Crystal  Space group  Case  measured  Functional  Remark  Result
wurtz-stannite Ag2CdGeS4  -  -  density 4.8334 g/cm³ (orthorhombic, Pmn2_1, X-ray density)  DFT (r2SCAN)  -  lattice parameter a 7.792 angstrom; cell length b 7.088 angstrom; c lattice constant 6.656 angstrom; density 4.779 g/cm3; mean nearest-neighbour distance 2.339 angstrom
ordered MgS0.6Se0.4  Immm, No. 71  -  -  PBE0  -  calculated band gap 3.6 eV
Ti2SiC  P63/mmc  -  -  DFT (LDA)  -  calculated band gap 0.0 eV
C10H12Cl2AgN4O2  P-1, No. 2  under 3 GPa  -  r²SCAN+D3(BJ)-ATM  -  atomic volume 9 A^3/atom
AgGaP2Se6  P-31c  -1% biaxial strain in the (0001) plane  unstrained AgGaP2Se6 (α, orthorhombic, Pbca): band gap 2.6 eV  HSE06+D3  -  calculated smallest direct gap 1.585 eV
antifluorite dimagnesium carbide  -  -0.75% (001) biaxial strain  -  hybrid DFT (HSE06)  doubtful  electron band mass 0.26 m_0
Sn3S (tin sulfide)  Pmm2, No. 25  +2% (001) biaxial strain  -  DFT-PBEsol  -  atomic volume 27 A^3/atom
C2HgN2  I-42d, No. 122  shear strain of +4.5% between the [110] and [001] directions  -  PET-OMAD-S+D3(BJ) (machine-learned potential)  doubtful: it relaxed to a cell whose proportions differ from the given one's by over 8%  strain energy 0.632 meV atom⁻¹; τ 0.190 GPa